Simulation summary

With PBEsol ΔSCF on r²SCAN+rVV10 geometries, we obtain for an Al atom (bonded to 3 Cl, and to O of the surface) of intact adsorbed AlCl3 on fluorinated (001) surface of monoclinic HfO₂ with a bridging F coverage of 7.6 nm⁻² (adsorbate coverage of 0.95 per nm²) (remark: not checked against measurements; one of several forms of this termination; the surface is metastable, as it has a lower form) an aluminum 2p3/2 core-electron binding energy shift (ΔCEBE) from Al bonded to 3 Cl in gaseous AlCl₃ of -1.93 eV.

Calculations on the band of the bend of OH bonded to Si (the lower in wavenumber of 2 such; one mode per cell) at the reacting site after the step O-SiMe3* + ZrCp(NMe2)3 → O-Zr(C5H5)(NMe2)2* + SiMe3(NMe2) (earlier: SiMe3(NMe2) binds at O-H and loses NMe2 as HNMe2) on α-cristobalite SiO₂(101) surface with 4.9 single silanol groups per nm² (supercell cross-section 1.6 nm²) with rev-vdW-DF2 (remark: such values missed their lab check in r2SCAN+rVV10; the product may have lower forms) yield an ω_harm of 1036 1/cm.